- hydroxylated (101) surface of α-cristobalite SiO₂, 4.9 OH nm⁻², all single silanols, reaction O-Zr(NMe2)3* → O-ZrH(NMe2)2* + MeN=CH2 (β-hydride elimination; following O-H* + Zr(NMe2)4 → O-Zr(NMe2)3* + HNMe2; the grafted Zr is bonded to one O and one OH of the surface), 1.63 nm² cell: RPBE//r2SCAN+rVV10 (remark: not checked against measurements) barrier height 1.74 eV, reverse activation barrier measured from the adsorbed final state 0.35 eV, overall energy barrier including desorption (largest rise from any state to a later one) 1.74 eV
- β-Si₃N₄(0001) surface with 6.0 NH₂/nm² and 6.0 NH/nm², reaction N-H* + SiH3(NMe2) → N-SiH3* + HNMe2 (first ligand exchange), 1.50 nm² cell: HSE06-D3(BJ)//r2SCAN+rVV10 with a CCSD(T) cluster correction (remark: r2SCAN+rVV10 missed its lab check on barriers) energy barrier relative to the adsorbed reactants 1.25 eV, energy of the transition state with respect to the infinitely separated reactants 0.83 eV, E(TS) − E(adsorbed products) 1.50 eV, overall energy barrier including desorption (largest rise from any state to a subsequent one) 1.25 eV